A (101) slab of FeB-type ThSi was studied in PBE, where its E_surf equals 1.33 J/m2.